Simulation summary

When subsurface interstitial B under the Al/Ru-terminated RuAl(110) surface (1.3 B atoms/nm², most stable site 2.15 to 4.3 Å deep) is calculated with RPBE on rescaled rev-vdW-DF2 geometries (remark: the same calculation in rev-vdW-DF2 missed its lab check on pure metals), the formation energy of absorbed B from gas-phase BH3 with 3/2 H2(g) as by-product (negative means exothermic) is -0.12 eV and the ΔE vs. B(ads) is 0.94 eV.
We ran rev-vdW-DF2 on subsurface B_i beneath Al/Co-terminated CoAl(110) (1.5 B atoms/nm², most stable site up to 2.15 Å deep) (remark: this method missed its lab check on pure metals; run without spin, though it may be magnetic; a host atom moved far off its site) and found that its formation energy of absorbed B from gas-phase BH3 with 3/2 H2(g) as by-product (negative means exothermic) is -0.51 eV and its ΔE vs. B(ads) is 0.46 eV.
When subsurface interstitial B under the N-terminated ε-TaN(10-11) surface (1.2 B atoms/nm², most stable site up to 2.15 Å deep) is calculated with rev-vdW-DF2 (remark: this method missed its lab check on pure metals; metastable, as a structure with a displaced host atom lies over 1 eV lower), the formation energy of absorbed B from gas-phase BH3 with 3/2 H2(g) as by-product (negative means exothermic) is 1.35 eV and the ΔE vs. B(ads) is 1.86 eV.
We ran BEEF-vdW on rescaled rev-vdW-DF2 geometries on N absorbed interstitially below the stepped Rh(211) surface (1.4 N atoms/nm², most stable site 2.15 to 4.3 Å deep) (remark: the same calculation in rev-vdW-DF2 missed its lab check on pure metals) and found that its formation energy of absorbed N from gas-phase NH3 with 3/2 H2(g) as by-product (negative means exothermic) is 2.60 eV and its ΔE vs. N(ads) is 2.29 eV.
When atomic phosphorus incorporated interstitially just below the (100)-oriented W surface (1.2 P atoms/nm², most stable site 2.15 to 4.3 Å deep) is calculated with r2SCAN+rVV10 on rescaled rev-vdW-DF2 geometries (remark: the same calculation in rev-vdW-DF2 missed its lab check on pure metals; metastable, as a structure with a displaced host atom lies over 1 eV lower), the formation energy of absorbed P from gas-phase PH3 with 3/2 H2(g) as by-product (negative means exothermic) is 5.04 eV and the ΔE vs. P(ads) is 8.65 eV.
We ran r2SCAN+rVV10 on rescaled rev-vdW-DF2 geometries on C absorbed interstitially below the stepped Ru(10-15) surface (1.0 C atoms/nm², most stable site 2.15 to 4.3 Å deep) (remark: the same calculation in rev-vdW-DF2 missed its lab check on pure metals) and found that its E_abs (C reference: CH4(g) − 2 H2(g), exothermic if < 0) is 2.88 eV and its ΔE vs. C(ads) is 1.75 eV.
When atomic fluorine incorporated interstitially just below the (110)-oriented Cu surface (1.8 F atoms/nm², most stable site 2.15 to 4.3 Å deep) is calculated with RPBE on rescaled rev-vdW-DF2 geometries (remark: the same calculation in rev-vdW-DF2 missed its lab check on pure metals; a whole plane shifted sideways, so it may depend on the slab's size; metastable, as a structure with a displaced host atom lies lower), the absorption energy of fluorine with respect to gaseous HF minus half a molecule of H2 (negative values are exothermic) is 2.81 eV.
We ran rev-vdW-DF2 on atomic sulfur incorporated interstitially just below the (110)-oriented Ta surface (1.6 S atoms/nm², most stable site up to 2.15 Å deep) (remark: this method missed its lab check on pure metals; a host atom moved far off its site) and found that its sulfur absorption energy from H2S gas with release of H2 gas (positive = endothermic) is -0.35 eV and its ΔE vs. S(ads) is 3.11 eV.
We ran r2SCAN+rVV10 on rescaled rev-vdW-DF2 geometries on subsurface H_i at the Si/Ti-terminated C54-TiSi2(131) surface (axes a < b < c, 1.4 H atoms/nm², most stable site 2.15 to 4.3 Å deep) (remark: the same calculation in rev-vdW-DF2 missed its lab check on pure metals) and found that its incorporation energy of H with μ_H = ½ E(H2) (gas-phase molecule, negative if exothermic) is 0.43 eV and its ΔE vs. H(ads) is 0.73 eV.
When an interstitial Si atom beneath the Al3Ti(110) surface with Al termination (1.4 Si atoms/nm², most stable site up to 2.15 Å deep) is calculated with RPBE on rescaled rev-vdW-DF2 geometries (remark: the same calculation in rev-vdW-DF2 missed its lab check on pure metals; metastable, as a structure with a displaced host atom lies over 1 eV lower), the absorption energy (Si taken from solid Si, negative if exothermic) is 1.42 eV.
When subsurface interstitial P under the Mo(100) surface (1.3 P atoms/nm², most stable site 2.15 to 4.3 Å deep) is calculated with r2SCAN+rVV10 on rescaled rev-vdW-DF2 geometries (remark: the same calculation in rev-vdW-DF2 missed its lab check on pure metals), the formation energy of absorbed P from gas-phase PH3 with 3/2 H2(g) as by-product (negative means exothermic) is 3.25 eV and the ΔE vs. P(ads) is 6.66 eV.
When subsurface interstitial S under the Ni-terminated δ-Ni2Si(100) surface (axes b < a < c, 1.9 S atoms/nm², most stable site 2.15 to 4.3 Å deep) is calculated with r2SCAN+rVV10 on rescaled rev-vdW-DF2 geometries (remark: the same calculation in rev-vdW-DF2 missed its lab check on pure metals; the clean slab may be magnetic; a host atom moved far off its site; metastable, as a structure with a displaced host atom lies over 1 eV lower), the sulfur absorption energy from H2S gas with release of H2 gas (positive = endothermic) is 4.35 eV.